amorphous phase of In-Ga-Zn-O with 2:1:1 cation stoichiometry, Zn atom (bonded to 4 O at 1.89 to 2.05 Å), quenched sample no. 6, free of defects by HSE06 on r2SCAN geometries (remark: such values missed their lab check; a learned potential made the glass) => quadrupole coupling C_Q of ⁶⁷Zn 28.7 MHz
gas-phase dissociation IrCp(CO)(CNMe) → IrCp(CO) + CNMe, CNMe: methyl isocyanide by B2GP-PLYP-D3(BJ)//ωB97X-D3(BJ) (remark: not checked against measurements; a ground state's spin is unsure) => bond dissociation energy at 0 K 3.30 eV
Si-C bond breaking in the SiF3-CH(SiH3)2 model cluster for SiC or SiCO (etchant: HF, solvent: water), microsolvated by 3 extra waters, 1 mol/L etchant, associative route, not the most favorable path found by ωB97M-V/SMD//B3LYP-D4 (remark: this method missed its lab check) => Gibbs energy barrier at 25 °C (largest rise from the reactants or any minimum reached first) 149.3 kJ/mol
amorphous phase of In-Ga-Zn-O with 10:1:1 cation stoichiometry, O atom (bonded to 2 In and 1 Ga at 1.87 to 2.19 Å), quenched sample no. 3, free of defects by LAK on r2SCAN geometries (remark: such values missed their lab check; a learned potential made the glass) => quadrupole coupling C_Q of ¹⁷O 2.81 MHz
Cu(111) (clean surface), O atom (bonded to C, and to Cu of the surface) of intact adsorbed HCOOH, at a coverage of 1.14/nm² by RPBE ΔSCF on r2SCAN+rVV10 geometries (remark: not checked against measurements) => core-level O 1s binding-energy shift (relative to O bonded to C in gaseous HCOOH, after adding the adsorbate-free surface's work function) -2.04 eV
Ta (Im-3m), slip by 1/2[1-11] on the (110) plane by PBEsol on r2SCAN geometries (remark: not checked against measurements) => unstable stacking fault energy (relaxed only along the normal) 763 mJ/m²
Pb (Fm-3m), averaged over orientations, single crystal with fully diffuse surfaces by PBEsol + a Boltzmann size-effect model (remark: not checked against measurements; the lattice has imaginary phonons at 295 K in one or more functionals) => square-wire resistivity at 295 K (5 nm wide) 26.5 μΩ cm, square-wire resistivity at 295 K (10 nm wide) 18.6 μΩ cm, square-wire resistivity at 295 K (20 nm wide) 14.6 μΩ cm, square-wire resistivity at 295 K (50 nm wide) 12.4 μΩ cm
substitutional B on the S site in freestanding 1T-HfS2 monolayer by dielectric-dependent range-separated hybrid r2SCAN (remark: a shallow level, mostly set by the cell's size; depends on the cell's size; such values missed their lab check) => transition level above valence band (+1/0) 2.33 eV, transition level below conduction band (+1/0) 0.73 eV, transition level relative to the vacuum level (+1/0) -5.17 eV
pair of neutral O and Kr atoms in vacuum, interaction energy as a fraction of the bare internuclear repulsion, lowest state identified by scalar-relativistic r2SCAN (remark: not checked against measurements) => screening function (1 Å apart) 0.0103, screening function (1.1 Å apart) 0.00651, screening function (1.2 Å apart) 0.00407, screening function (1.3 Å apart) 0.00252, screening function (1.4 Å apart) 0.00157, screening function (1.5 Å apart) 0.00100
am-InGaZnO4, Zn atom (neighbours O at 1.89, 1.93, 2.02 and 2.20 Å; H at 1.75 Å; nearest metal Ga at 2.96 Å; 1.75 Å from the defect) at interstitial H (charge 0; as H on metal; nearest metals Zn at 1.8 Å, Zn at 2.3 Å, In at 3.2 Å, Ga at 3.2 Å and In at 3.3 Å) by r2SCAN (remark: a learned potential made the glass; the structure isn't a minimum in HSE06; the isotropic part lacks core polarization; this form is never the stable one in HSE06) => isotropic ⁶⁷Zn hyperfine coupling -69.2 MHz, principal ⁶⁷Zn hyperfine value (smallest in size) -44.9 MHz, principal ⁶⁷Zn hyperfine value (middle in size) -72.5 MHz, principal ⁶⁷Zn hyperfine value (largest in size) -90.4 MHz
MoSi2 (I4/mmm), C11b structure, uniaxial compression along [001], all other stress components relaxed by PBEsol => true compressive stress (at 0.8% compressive strain) 4.03 GPa, true compressive stress (at 2% compressive strain) 10.6 GPa, true compressive stress (at 4% compressive strain) 23.1 GPa, true compressive stress (at 6% compressive strain) 37.5 GPa, true compressive stress (at 8% compressive strain) 54.3 GPa, true compressive stress (at 10% compressive strain) 72.1 GPa
Si(110) with a monolayer of H (one on each outermost Si atom), etch step H(g) → H (on the site's own Si), with the surface's Si-Si (the named bond) parted (the first reaction of H• near the Si-Si back bond of (*Si)(*SiH)SiH2; once the site has reacted with 1 H2), A_cell = 1.25 nm² by rev-vdW-DF2//r2SCAN+rVV10 (remark: not checked against measurements) => reaction energy (from the separated reactants to the product) -1.56 eV
amorphous In-Ga-Zn oxide (In:Ga:Zn = 2:3:1), Ga atom (bonded to 4 O; to 5 O without the defect; 1.99 Å from the defect) at an O vacancy (charge 0; the missing O was bonded to 1 In and 3 Ga; nearest metals In at 1.8 Å, Ga at 2.0 Å, Ga at 2.3 Å, Ga at 2.3 Å and Zn at 3.5 Å) by LAK on r2SCAN geometries (remark: such values missed their lab check; a learned potential made the glass) => quadrupole coupling C_Q of ⁷¹Ga -25.4 MHz
CoSi2, close-packed A-step edge (square microfacet) on the (111) face, CaF2 structure, single-trilayer step on unreconstructed (113) vicinal, complete Si/Co/Si terraces of width 5.4 Å, minimum-energy PBEsol edge termination at the center of the chemical potential window, 5-coordinate Si as its least coordinated site, 1 additional Si per edge repeat compared with bulk plus terraces by RPBE on rescaled PBEsol geometries (remark: the same calculation in r2SCAN+rVV10 missed its lab check) => step formation energy per period (chemical potentials midway between the pure elements' limits) 863 meV, step formation energy per length (chemical potentials midway between the pure elements' limits) 226.7 meV/Å, step formation energy per period (Co-rich, at pure Co's chemical potential) 1181 meV, step formation energy per period (Si-rich, at pure Si's chemical potential) 545 meV
monoclinic HfO2 (P21/c), In on Hf's site, net spin 1 μB at charge 0 and 0 μB at charge -1 by HISS + one-dimensional multiphonon theory with HSE06 coupling (remark: the same atoms are lower as another defect; the host also self-traps holes; from an extrapolated curve; near or past the s-wave limit, so it only shows fast capture; such values missed their lab check badly, and real capture can be far faster) => direct multiphonon capture cross-section at 300 K (hole capture at charge -1) 9.5e-13 cm²
gaseous SbH(NHMe)2, name: hydridobis(methylamido)antimony by PBE0-D3(BJ)//ωB97X-D3(BJ) (remark: not checked against measurements) => vertical ionization energy 7.93 eV, adiabatic ionization energy 7.55 eV
dissociative electron capture by MoF5(OH) in the gas phase giving MoF5 + OH⁻ by B2GP-PLYP-D3(BJ)//ωB97X-D3(BJ) (remark: not checked against measurements) => thermochemical threshold energy at 0 K 1.20 eV
fcc Pt, boron hopping between interstitial positions, path: the lowest for long-range travel by PBEsol (remark: this method missed its lab check) => lowest principal value of the saddle's elastic dipole less the ground state's orientation average (positive if it expands the crystal) -5.3 eV, middle principal value of the saddle's elastic dipole less the ground state's orientation average (positive if it expands the crystal) 9.7 eV, highest principal value of the saddle's elastic dipole less the ground state's orientation average (positive if it expands the crystal) 9.7 eV
a shorted capacitor of wurtzite AlN (0001) between N-ended MoN(0001) electrodes, 8 cation planes thick, NiAs-type MoN strained to fit the film, abrupt single-domain model, at the interface that the polarization points toward by r2SCAN+rVV10 (remark: not checked against measurements; an electrode reconstructed) => areal density of contacts from the film's Al to the electrode's N 12.0 per nm², shortest length of contacts from the film's Al to the electrode's N 1.89 Å, mean length of contacts from the film's Al to the electrode's N 1.97 Å, areal density of contacts from the film's Al to the electrode's Mo 8.6 per nm², shortest length of contacts from the film's Al to the electrode's Mo 3.18 Å, mean length of contacts from the film's Al to the electrode's Mo 3.24 Å
the gas-phase dissociative electron attachment e⁻ + ZrMeCl3 → ZrMeCl2⁻ + Cl by PBE0-D3(BJ)//ωB97X-D3(BJ) (remark: not checked against measurements; a ground state's spin is unsure) => thermochemical threshold energy at 0 K 4.09 eV
La2O3 (P-3m1), A-type structure, in shear on (0001) along [-12-10], other stresses relaxed by r2SCAN (remark: the structure may change to another form before the highest stress; the indices depend on the axes' setting, which may be turned 180° about c from the usual one) => true shear stress (at 45.5% shear strain) 5.61 GPa, true shear stress (at 49% shear strain) 5.47 GPa
gas-phase reaction BCl2(NHiPr) → BCl2 + NHiPr by PBE0-D3(BJ) => B-N distance to the leaving ligand in the reactant 1.382 Å, total Wiberg-Mayer bond order to the leaving ligand 1.34, relaxed force constant of the bond that breaks 689 N/m, Bader charge on the leaving ligand in the reactant -0.68 e, electronic dissociation energy to unrelaxed fragments 567 kJ/mol
reaction Ti(N(CH3)2)2(Cp)* → Ti(N(CH3)2)2* + (Cp)* on N/Ti-terminated TiN(100) by optB88-vdW//rev-vdW-DF2 (remark: the same calculation in rev-vdW-DF2 missed its lab check; DFT didn't follow the whole path) => activation barrier from the adsorbed reactant 1.11 eV
dissociation of adsorbed Ru(acac)3 into adsorbed Ru(CH3C(O)CHC(CH2)O)(acac)2 and adsorbed H on Ru(0001), acac: acetylacetonate by rev-vdW-DF2 (remark: this method puts whole depositions too far uphill; an adsorbed state has a lower form, perhaps behind a barrier; close to its periodic image, so may depend on the cell's size) => reaction energy (each species adsorbed separately) -1.91 eV
H3PO4 attack in water that cleaves the Si–N bond at the Si(OH)-NH corner of a Si4(NH)6 cage (a model of silicon nitride with the other corners H-capped), 3 added explicit waters, c(etchant) = 1 mol/L, along the associative path by LC-ωPBE-D3(BJ)/SMD//B3LYP-D4 (remark: this method missed its lab check; the change with temperature is unreliable; ωB97M-V's Si-N barriers are far below those from measured etch rates) => log10 of the Eyring rate per bond in s⁻¹ (80 °C, 1 mol/L of etchant) 10.2, log10 of the Eyring rate per bond in s⁻¹ (160 °C, 1 mol/L of etchant) 10.3
interstitial H in a stack of amorphous HfO2 and amorphous SiO2 between TiN(001) electrodes with 1.7 more O per nm², 10.4 Å from the electrode's outer plane at interface 2 (with the amorphous SiO2) and 0.5 Å from the boundary between the oxides, in the amorphous SiO2, 8.6×10¹³ per cm² by LAK (remark: one site in one model; includes a wider rearrangement of the stack; only one void was searched; not checked against measurements) => formation energy at the electrode's Fermi level (against H2 molecules) 0.27 eV
SiBr2I2/C49-TiSi2(021) (Si-terminated, a < c < b) by rev-vdW-DF2 (remark: this method missed its lab check; some starts fell apart, so it may be short-lived) => adsorption energy (negative if bound) -0.57 eV, formation energy (against HBr(g), SiH4(g), HI(g) and H2(g)) -3.38 eV
GaAl7N8 (Cm), substitutional antimony on the aluminum site, alloy with ordered site occupancy, 4b crystallographic site with 4 adjacent nitrogen atoms, 1.89 Å away on average by DD-RSH-CAM (remark: a charge may not be stable) => emission width at 300 K (hole capture at charge +1) 0.74 eV
α-AlF3(01-12) at its fivefold site, reaction Al* + 3 F* + H2(g) → Al vacancy + AlHF2(g) + HF(g) at a top Al atom (originally bonded to 5 F), 1.92 nm² cell by ωB97M-V//r2SCAN+rVV10 (remark: r2SCAN+rVV10 missed its lab check on which materials etch) => overall reaction energy per atom removed 6.97 eV
Si0.5Ge0.5(100) fully covered by OH–Si–Ge–H dimers, with the adsorbates on alternating sides of the row, etch step (*Ge)(*GeH)(*Si)Si(OH) + HF(g) + HF(g) → (*Ge)(*GeH)SiF(OH) + *SiH + HF(g) (HF breaking the Si-Si back bond, with a second HF as the proton's relay), silicon atom with starting bonds of 1.66 Å to oxygen, 2.36 Å to silicon and 2.40 and 2.47 Å to germanium, losing the 2.36 Å bond, 1.22 nm² simulation cell by transition-state theory on r2SCAN+rVV10 (remark: this method missed its lab check on barriers; one random arrangement of the alloy) => log10 of the rate constant of crossing the barrier in s⁻¹ (from the adsorbed state, 25 °C) -9.7, log10 of the rate constant of crossing the barrier in s⁻¹ (from the adsorbed state, 250 °C) -0.1, log10 of the rate constant of crossing the barrier in s⁻¹ (from the adsorbed state, 600 °C) 5.1
gas-phase reaction Mo(CO)5(PH3) → Mo(CO)4(PH3) + CO by a collision-limit estimate on ωB97M-V//PBE0-D3(BJ) (remark: not checked against measurements) => log10 of an upper bound on the high-pressure rate constant in s⁻¹ (200 °C) 0.0, log10 of an upper bound on the high-pressure rate constant in s⁻¹ (300 °C) 3.0, log10 of an upper bound on the high-pressure rate constant in s⁻¹ (400 °C) 5.1
(101)-oriented alpha-cristobalite SiO2 with 4.9 Q3 Si-OH surface sites per nm², band of the antisymmetric deformation of CH3 bonded to N (mixed with the umbrella of CH3 bonded to N; 8 modes per cell) at the reacting site after the step O-H* + SiMe2(NMe2)2 → O-SiMe(NMe2)2* + CH4, 1.6 nm² per periodic cell by PBEsol (remark: not checked against measurements; the product may have lower forms; rough, from few k-points) => infrared intensity (per cell, summed over both in-plane directions) 95 km/mol